Calculated properties

With r2SCAN, of the electrons alone, at long wavelengths, we obtain for Na3TeF in P6_3/mmc an optical index n of 1.938 and a double refraction of 0.060.
Calculations on La4Hf3O12 in R-3 with r2SCAN, of the electrons alone, at long wavelengths yield an optical index n of 2.159 and a double refraction of 0.103.
Calculations on LiSrBr3 in P63/mmc with r2SCAN, of the electrons alone, at long wavelengths yield an optical index n of 1.684 and a double refraction of 0.004.
Calculations on CuBr (copper(I) bromide) in Fm-3m with r2SCAN, of the electrons alone, at long wavelengths yield an optical index n of 2.626 and a double refraction of 0.000. Experiment gives CuBr (F-43m) a refractive index of 2.116 (at 589 nm, 298 K).
Calculations on ThAg2As2 in P-3m1 with HSE06, of the electrons alone, at long wavelengths yield an optical index n of 3.815 and a double refraction of 0.186.
Calculations on ordered Sn0.5Si0.5F3 in P3 with r2SCAN, of the electrons alone, at long wavelengths yield an optical index n of 1.579 and a double refraction of 0.006.
With r2SCAN, of the electrons alone, we obtain for NaBeP in P4/nmm an optical index n of 2.580 and a double refraction of 0.289.
With r2SCAN, of the electrons alone, at long wavelengths, we obtain for CoTaO4 in P2/c an optical index n of 2.693 and a double refraction of 0.132.